{"compound": "the reaction HCN* → CN* + H* on Al/Ni-terminated NiAl(110) precovered with 7.5 Al(CH3) per nm²", "system": "0.94 nm² cell", "method": "optB88-vdW//rev-vdW-DF2", "remark": "the same calculation in rev-vdW-DF2 missed its lab check on clean surfaces' barriers; an adsorbed state may be short-lived; the barrier may be too high, as the path starts above the reactants' lowest state; the saddle has no imaginary mode on a rigid slab; the layer rearranges into a higher form than its reference, and a lower one may exist", "activation energy from the adsorbed reactant [eV]": 2.06}